Computed values

## clean Al(111) surface, etch step CH3F(g) → CH3 (on 1 Al) + F (on 1 Al) (CH3F breaking its C-F bond), surface unit cell of 1.10 nm²
r2SCAN+rVV10 results
remark: not checked against measurements
adsorption energy before reaction (negative if bound): -0.20 eV
reaction energy (from the separated reactants to the product): -2.05 eV

## a-SiO₂ (4.1 OH/nm²), reaction O-H* + Ta(NMe2)5 → O-Ta(NMe2)4* + HNMe2 (first ligand exchange), 1.45 nm² surface cell
rev-vdW-DF2//r2SCAN+rVV10 results
remark: not checked against measurements; one patch of a glass that a learned potential made
adsorption energy before reaction (negative if bound): -1.17 eV
reaction energy (from the separated reactants to the separated products): -1.39 eV
reaction energy (from the separated reactants to the separated products, at the best site found): -1.88 eV
reaction energy (from the separated reactants to the adsorbed products, before desorption): -1.74 eV
desorption energy of the gaseous product: 0.35 eV

## β-phase ZrF₄(100), ligand transfer F* + Zn(C2H5)2 → C2H5* + ZnF(C2H5), which hands C2H5 to a top Zr atom (originally bonded to 6 F), surface unit cell of 1.54 nm²
ωB97M-V//r2SCAN+rVV10 results
remark: not checked against measurements
adsorption energy before reaction (negative if bound): -0.51 eV
reaction energy (from the separated reactants to the separated products): 0.83 eV

## Ge(100)-(2×1), with one H on each dimer atom, etch step (*Ge)2(*GeH)GeH + N2O(g) → (*Ge)2GeH-O-*GeH + N2(g) (N2O inserting O into the Ge-Ge dimer bond), 1.28 nm² cell
r2SCAN+rVV10 results
remark: not checked against measurements
adsorption energy before reaction (negative if bound): -0.15 eV
reaction energy (from the separated reactants to the separated products): -2.86 eV
reaction energy (from the separated reactants to the adsorbed products, before desorption): -2.97 eV
desorption energy of the gaseous product: 0.10 eV

## α-Al₂O₃(0001) hydroxylated to 15.3 bridging OH/nm², reaction O-WF5* + H2O → O-WF4(OH)* + HF (co-reactant's ligand exchange; following O-H* + WF6 → O-WF5* + HF; the grafted W is bonded to one O of the surface), 1.37 nm² surface cell
rev-vdW-DF2//r2SCAN+rVV10 results
remark: not checked against measurements
adsorption energy before reaction (negative if bound): -0.67 eV
reaction energy (from the separated reactants to the separated products, at the best site found): -0.08 eV

## Si0.5Ge0.5(100)-(2×1), with one H on each dimer atom, etch step (*Ge)2(*SiH)Ge• + HCl(g) → (*Ge)2(*SiH)GeCl + H(g) (the dangling bond taking Cl from HCl), 1.22 nm² cell
HSE06-D3(BJ)//r2SCAN+rVV10 results
remark: not checked against measurements; one random arrangement of the alloy
adsorption energy before reaction (negative if bound): -0.26 eV
reaction energy (from the separated reactants to the separated products): 0.72 eV
reaction energy (from the separated reactants to the adsorbed products, before desorption): 0.73 eV
desorption energy of the gaseous product: -0.01 eV

## OH-terminated 4H-SiC(0001) (one OH per surface Si), reaction O-H* + SiH3(NiPr2) → O-SiH3* + HNiPr2 (first ligand exchange), surface cell area 0.98 nm²
rev-vdW-DF2//r2SCAN+rVV10 results
remark: not checked against measurements; on the hexagonally stacked one of this polytype's two terraces
adsorption energy before reaction (negative if bound): -0.44 eV
reaction energy (from the separated reactants to the separated products): -0.52 eV

## α-AlF₃(01-12) plus one AlF₃ unit, ligand transfer F* + Ga(NMe2)3 → NMe2* + GaF(NMe2)2, which hands NMe2 to the added Al atom (originally bonded to 5 F), surface unit cell of 1.92 nm²
ωB97M-V//r2SCAN+rVV10 results
remark: not checked against measurements
adsorption energy before reaction (negative if bound): -2.34 eV
reaction energy (from the separated reactants to the adsorbed products, before desorption): -2.24 eV
reaction energy (from the separated reactants to the separated products, in the surface's lowest form found): -0.42 eV

## m-HfO₂(-111) chlorinated to 9.2 Cl per nm², ligand transfer Cl* + Htfac → tfac* + HCl (tfac = trifluoroacetylacetonate), which hands tfac to a top Hf atom (originally bonded to 4 O and 3 Cl), surface unit cell of 1.31 nm²
ωB97M-V//r2SCAN+rVV10 results
remark: not checked against measurements; includes the strain of a crowded layer
adsorption energy before reaction (negative if bound): -0.62 eV

## (0001) facet of LaF₃, ligand transfer F* + HCOOH → HCOO* + HF, which hands HCOO to a top La atom (originally bonded to 9 F), surface unit cell of 1.33 nm²
ωB97M-V//r2SCAN+rVV10 results
remark: not checked against measurements
adsorption energy before reaction (negative if bound): -0.98 eV
reaction energy (from the separated reactants to the separated products): -0.06 eV
reaction energy (from the separated reactants to the adsorbed products, before desorption): -0.95 eV
desorption energy of the gaseous product: 0.88 eV

## clean InP(110) surface, reaction H2S(g) → SH* + H* (dissociative adsorption; SH goes to the In atom and H to the P atom) at two top atoms that face each other across a trough (bare In and bare P), 1.47 nm² surface cell
r2SCAN+rVV10 results
remark: not checked against measurements
adsorption energy before reaction (negative if bound): -0.89 eV
reaction energy (from the separated reactants to the product): -0.94 eV

## Si(100)-(2×1):I with one I on each dimer atom, etch step (*Si)2(*SiI)SiI + Cl(g) → (*Si)2SiICl + *SiI• (Cl• breaking the Si-Si dimer bond), surface unit cell of 1.18 nm²
RPBE//r2SCAN+rVV10 results
remark: not checked against measurements; includes the strain of a crowded layer; without the halogen atom's spin-orbit coupling
adsorption energy before reaction (negative if bound): -0.77 eV

## H-covered InN(0001), reaction Ga(C2H5)3(g) + H* → Ga(C2H5)2* + C2H6(g) (exchange with a surface group; the molecule's C atom bonds to the surface group's H atom, and the rest of the molecule stays on the surface) at a surface In atom, H on three top atoms in four, 1.30 nm² cell
r2SCAN+rVV10 results
remark: not checked against measurements
adsorption energy before reaction (negative if bound): -1.29 eV
reaction energy (from the separated reactants to the separated products): -1.88 eV
reaction energy (from the separated reactants to the adsorbed products, before desorption): -2.06 eV
desorption energy of the gaseous product: 0.18 eV

## TaN(0001) (θ phase), NH-terminated with every next-layer N site filled by NH, reaction N-Ta(NtBu)(NEt2)2* + NH2 → N-Ta(NtBu)(NEt2)(NEtCHMe)* + NH3 (hydrogen abstraction by a radical; following N-H* + Ta(NtBu)(NEt2)3 → N-Ta(NtBu)(NEt2)2* + HNEt2; the grafted Ta is bonded to one N of the surface), surface cell area 0.89 nm²
r2SCAN+rVV10 results
remark: not checked against measurements; a structure isn't fully relaxed; its electronic state is in doubt
adsorption energy before reaction (negative if bound): -0.25 eV
reaction energy (from the separated reactants to the separated products): -0.98 eV
reaction energy (from the separated reactants to the separated products, at the best site found): -2.26 eV
reaction energy (from the separated reactants to the adsorbed products, before desorption): -1.18 eV

## (10-10) face of beta-Si₃N₄ carrying 4.5 NH₂ and 4.5 NH groups per square nanometer, etch step (*N)Si(OH)3 + H2O(g) → *NH + Si(OH)4(g) (H2O breaking the last Si-N back bond; once the site has reacted with 2 H2O; the site also has a dative bond to *NH2), 1.32 nm² supercell
RPBE//r2SCAN+rVV10 results
remark: not checked against measurements
adsorption energy before reaction (negative if bound): -0.31 eV
reaction energy (from the separated reactants to the separated products): -1.07 eV
reaction energy (from the separated reactants to the adsorbed products, before desorption): -1.42 eV
desorption energy of the gaseous product: 0.35 eV

## (100) facet of HfF₄, ligand transfer F* + SiI4 → I* + SiFI3, which hands I to a top Hf atom (originally bonded to 6 F), surface unit cell of 1.52 nm²
RPBE//r2SCAN+rVV10 results
remark: not checked against measurements
adsorption energy before reaction (negative if bound): 0.50 eV
reaction energy (from the separated reactants to the adsorbed products, before desorption): 0.86 eV
reaction energy (from the separated reactants to the separated products, in the surface's lowest form found): 0.11 eV

## clean SrO-terminated (001) surface of tetragonal SrTiO₃, etch step CH2F2(g) → CH2F (on 1 O and 1 Sr) + F (on 2 Sr), with the surface's Ti-O and Sr-O parted (CH2F2 breaking its C-F bond), surface unit cell of 1.21 nm²
rev-vdW-DF2//r2SCAN+rVV10 results
remark: not checked against measurements
adsorption energy before reaction (negative if bound): -0.47 eV
reaction energy (from the separated reactants to the product): -2.27 eV

## hydroxylated monoclinic ZrO2(-111), with 2.3 terminal OH, 2.3 bridging OH and 2.3 H2O per nm², reaction O-H* + WF6 → O-WF5* + HF (first ligand exchange), 1.33 nm² cell
HSE06-D3(BJ)//r2SCAN+rVV10 results
remark: not checked against measurements
adsorption energy before reaction (negative if bound): -1.86 eV
reaction energy (from the separated reactants to the separated products): -1.59 eV
reaction energy (from the separated reactants to the separated products, at the best site found): -1.73 eV
reaction energy (from the separated reactants to the adsorbed products, before desorption): -2.15 eV
desorption energy of the gaseous product: 0.56 eV

## Cl-terminated Ge(001)-(2×1), reaction GeH2(g) + Cl* → GeH2Cl* (insertion in a surface bond) at a surface Sn atom next to Ge, surface cell area 2.56 nm²
HSE06-D3(BJ)//r2SCAN+rVV10 results
remark: not checked against measurements
adsorption energy before reaction (negative if bound): -1.46 eV
reaction energy (from the separated reactants to the product): -2.38 eV

## bare anatase TiO2(101), reaction Si2Cl6 → SiCl3* + SiCl3* (dissociative adsorption; SiCl3 = trichlorosilyl), 1.16 nm² cell
HSE06-D3(BJ)//r2SCAN+rVV10 results
remark: not checked against measurements
adsorption energy before reaction (negative if bound): -1.11 eV
reaction energy (from the separated reactants to the product): -1.34 eV
reaction energy (from the separated reactants to the product, at the best site found): -1.37 eV

## clean GaAs(110) surface, reaction PH3(g) → PH2* + H* (dissociative adsorption; PH2 goes to the Ga atom and H to the N atom) at two bonded surface atoms (bare Ga and bare N), surface cell area 1.35 nm²
RPBE//r2SCAN+rVV10 results
remark: not checked against measurements
adsorption energy before reaction (negative if bound): -0.22 eV
reaction energy (from the separated reactants to the product): -1.06 eV
reaction energy (from the separated reactants to the product, at the best site found): -1.32 eV

## bixbyite In₂O₃(111) with a bridging hydroxyl coverage of 3.4 OH/nm², reaction O-SnMe(NMe2)2* + H2O → O-SnMe(NMe2)(OH)* + HNMe2 (co-reactant's ligand exchange; following O-H* + SnMe(NMe2)3 → O-SnMe(NMe2)2* + HNMe2; the grafted Sn is bonded to one O of the surface), surface cell area 1.78 nm²
ωB97M-V//r2SCAN+rVV10 results
remark: not checked against measurements
adsorption energy before reaction (negative if bound): -0.82 eV
reaction energy (from the separated reactants to the separated products): -0.33 eV
reaction energy (from the separated reactants to the adsorbed products, before desorption): -0.77 eV
desorption energy of the gaseous product: 0.44 eV

## fluorinated wurtzite ZnO(10-10), with 11.9 F per nm², ligand transfer F* + SiH4 → H* + SiH3F, which hands H to a top Zn atom (originally bonded to 4 F and 1 O), 1.34 nm² cell
RPBE//r2SCAN+rVV10 results
remark: not checked against measurements; the surface is metastable, as it has a lower form
adsorption energy before reaction (negative if bound): 0.32 eV
reaction energy (from the separated reactants to the separated products): 0.25 eV
reaction energy (from the separated reactants to the adsorbed products, before desorption): 0.53 eV
desorption energy of the gaseous product: -0.27 eV
reaction energy (from the separated reactants to the separated products, in the surface's lowest form found): -0.25 eV

## clean GaN(10-10) surface, reaction CBr4(g) → CBr3* + Br* (dissociative adsorption; CBr3 goes to the Ga atom and Br to the N atom) at two bonded surface atoms (bare Ga and bare N), surface cell area 1.32 nm²
HSE06-D3(BJ)//r2SCAN+rVV10 results
remark: not checked against measurements
adsorption energy before reaction (negative if bound): -1.24 eV
reaction energy (from the separated reactants to the product): -1.90 eV